First-principles data

Task: estimate the r²SCAN-D4//ωB97X-D3(BJ) result for the gas-phase ion-pair formation e⁻ + AlH2(vinyl) → AlH2⁺ + C2H3⁻ + e⁻ (remark: not checked against measurements).
Answer: thermochemical onset at 0 K 10.41 eV

Q: What does DD-r²SCAN give for a Te-on-O substitution (TeO) in monoclinic zirconium(IV) oxide (4-coordinate O site, mean O–Zr bond length 2.21 Å, spin-only moments 1 μB (charge +5) and 0 μB (charge +4), charge +4 in a higher-lying local minimum) (remark: it has rearranged away from the named sites; one charge is never the lowest (negative U); an unsure charge correction; such values missed their lab check)?
A: The emission FWHM at 0 K for electron capture in charge state +5 is 0.47 eV.

Task: estimate the ωB97M-V//ωB97X-D3(BJ) result for BiI2⁻(g) → BiI(g) + I⁻(g) (remark: not checked against measurements).
Answer: dissociation energy (T = 0 K) 1.28 eV

Task: estimate the HSE06-D3(BJ)//r²SCAN+rVV10 result for the reaction [C2H5S]* + Mo(CO)6 → [C2H5S]Mo(CO)5* + CO at a full inhibitor layer of ethanethiol (bound by EtSH + OH* → C2H5S* + H2O; 4.5 per nm²) on amorphous Al2O3 surface with an OH density of 7.2 nm⁻² (1.11 nm² periodic slab model) (remark: not checked against measurements; one patch of a glass that a learned potential made; the slab has a lower form).
Answer: transition-state energy relative to the separated reactants 0.69 eV, ΔE‡ (from the adsorbed state) 1.23 eV, E(adsorbed products) − E(separated reactants) 0.16 eV and energy of the separated products relative to the separated reactants 0.17 eV